DFT results

PBEsol on HSE06 geometries gives the N$_\text{O}$–Si$_\text{Hf}$ center in ordered Hf$_{0.5}$Zr$_{0.5}$O$_{2}$ (Pc) (polar orthorhombic phase, Hf and Zr in alternate (001) planes, charge +2, spin 1/2, on the O site with 2 Hf and 2 Zr at a mean 2.19 Å, about C1 symmetry, nucleus: Zr with 6 O at 2.00 to 2.17 Å and 1 N at 2.39 Å, 2.39 Å from the atom with the most spin) a ⁹¹Zr quadrupole coupling constant C$_{Q}$ of 34.0 MHz and a Voronoi spin population of the atom of -0.003 electrons. r²SCAN + T-matrix predicts that the point defect Cd$_\text{Si}$ in zincblende Ge$_{0.5}$Si$_{0.5}$ (ordered cell, defect charge -2) (remark: not checked against measurements; the real, disordered material conducts heat much less well) has a lowest resonant phonon-scattering frequency, sharp or broad, from the scattering phase shifts of 1.8 THz. r2SCAN gives near-interface Si dangling bond (back bonds: 2 Si, 1 O) in HfSiO$_{4}$ on Si(001) (0.7 Å into the Si from interface 1, the upper (001) face of Si against HfSiO4, total charge 0, reaction: Si• + HF → Si-F + H) (remark: one path at one site in one model; the released atom ends up bonded, not free; not checked against measurements) an E$_{a}$,fwd of 0.97 eV, a barrier height for the reverse reaction of 1.85 eV and a reaction energy, ΔE of -0.88 eV. r2SCAN gives P diffusion along the Σ5 (001) twist grain boundary in fcc Rh (remark: this method missed its lab check) a diffusion activation energy along [310], including any defect formation of 1.12 eV, an activation energy in the easiest direction minus the bulk value of -0.95 eV and an activation energy in the easiest direction minus the bulk value, plus the segregation energy of -2.22 eV.